Calculated properties

| compound | method | barrier strain magnitude [%] |
|---|---|---|
| Ga₄PSb₃ grown cation-first on Ga₃InAs₄ that is strained by +2.5% | PBEsol | 0.548 |
| AlSb grown cation-first on GaSb that is strained by +0.9% | PBEsol | 0.146 |
| SiGe on Si2Ge5Sn at −0.6% strain | PBEsol | 2.41 |
| Ga₂In₂P₃As grown cation-first on GaAs that is strained by −1% | PBEsol | 1.90 |
| anion-first GaInAs₂/Ga₃InAs₄ interface with Ga₃InAs₄ under +0% strain | PBEsol | 1.82 |
| MgZnSeTe grown cation-first on Ga₂In₂PAs₃ that is strained by +0% | PBEsol | 3.31 |
| In4P3As on In2PAs at +0% strain, anion first | PBEsol | 0.881 |
| anion-first AlIn₃P₃As/AlGa₃As₂Sb₂ interface with AlGa₃As₂Sb₂ under −0.5% strain | PBEsol | 0.620 |
| ZnTe grown cation-first on Ga₃InSb₄ that is strained by +0.25% | PBEsol | 2.69 |
| In2PAs on AlGa3Sb4 at +0% strain, anion first | PBEsol | 2.36 |
| GaP with its cation plane in contact with +1% strained silicon | PBEsol | 0.926 |
| Al₄AsSb₃ grown cation-first on GaIn₃As₄ that is strained by +1% | PBEsol | 0.0464 |